compound	space group	method	formation enthalpy [eV per atom]
IrNi4Ag	#156	HSE06	0.04
Cs4AsI	Imma	PBEsol	-0.76
YCuTe2	C2/m	PET-OMAD-S (machine-learned potential)	-0.90
LiYbAg2P2	#164	r²SCAN+rVV10	-0.66